First-principles data

Task: estimate the DFT-r2SCAN result for a single interstitial Na atom in a-Ni50Zr50 (optimized from starting points in the largest free-volume pockets, avg. over sites) (remark: this method missed its lab check; a learned potential made the glass; other atoms move most in some hops; single hops understate the barrier to diffusion).
Answer: barrier of the easiest single hop 1.01 eV

Q: What does r2SCAN+rVV10 give for layered hexagonal (held flat) Al0.75Sc0.25N with P on 2.08% of the anion sites (stress-free, one quasi-random Al36Sc12PN47 cell)?
A: The mean Bader charge of Al is 2.51 e, the mean Bader charge of Sc is 1.87 e, the mean Bader charge of N is -2.36 e and the mean Bader charge of P is -2.16 e.

Q: What does HISS give for interstitial O atom in the vicinity of the a-Al2O3/a-InGa3Zn2O8 interface (interface 1, 0.2 Å into a-Al2O3, bonds to 1 Ga + 1 O (q = +1) and to 2 Ga + 1 Zn (q = -2)) (remark: one site in one model; its depth differs with its charge; the same calculation in HSE06 missed its lab check)?
A: The transition level above valence band of amorphous InGa3Zn2O8 (0/-2) is 2.79 eV.

Task: estimate the HISS result for substitutional gallium (Ga_Hf) near the interface in an amorphous HfO2-on-InGaZnO4 stack, both layers amorphous (7-coordinated site (all O) in amorphous HfO2, 5.9 Å away from interface 2) (remark: one site in one model; a metastable level in HSE06; the same calculation in HSE06 missed its lab check).
Answer: transition level above valence band of amorphous InGaZnO4 (0/-1) 1.46 eV

Q: What does r2SCAN ΔSCF give for a N_O-La_Hf pair in HfO4Zr [Pc, monoclinic] (polar orthorhombic phase, Hf and Zr in alternate (001) planes, charge +2, on the O site with 2 Hf at 2.12 to 2.24 Å and 2 Zr at 2.15 to 2.26 Å, atom: O with 1 Hf at 2.08 Å, 2 Zr at 2.12 to 2.22 Å, 1 La at 2.48 Å and 1 N at 2.66 Å, 2.5 Å from the defect) (remark: such values missed their lab check)?
A: The core-level O 1s binding-energy shift (relative to the same site in the perfect crystal) is 0.31 eV, the core-level O 1s binding-energy shift (relative to the mean over O's sites in the perfect crystal) is 0.53 eV, the initial-state part of the O 1s shift (relative to the same site in the perfect crystal) is 0.32 eV and the final-state (screening) part of the O 1s shift (relative to the same site in the perfect crystal) is -0.01 eV.

Task: estimate the rev-vdW-DF2 result for an ordered monolayer of the alkyne C20H38 (R-C≡CH → RCC* + ½ H2, R = octadecyl) on bare Rh(111) (4.02 molecules per nm², 1 per cell) (remark: this kind of calculation missed its lab check; such changes were mostly too negative).
Answer: change in work function on coating -1.49 eV

Q: What does DFT-HSE06 give for the point defect Mo_i in monoclinic Al7N8Sc [Cm, monoclinic] (alloy with ordered site occupancies) (remark: a lower state may be missing; less sure for a partly filled d or f shell; a charge may not be stable; the host's gap may be too narrow; this method missed its lab check)?
A: The transition level above valence band (0/-3) is 5.21 eV and the transition level below conduction band (0/-3) is 0.14 eV.

Task: estimate the DFT-r2SCAN result for Cr diffusion by exchange with a vacancy in cubic RuSi [Pm-3m, cubic] (substitutional on the Si site, paired with V_Si) (remark: not checked against measurements; activation energies built on it missed their lab check).
Answer: migration barrier (in all three dimensions) 3.97 eV and top of the highest hop in which the guest moves (above the lowest guest-vacancy pair) 3.97 eV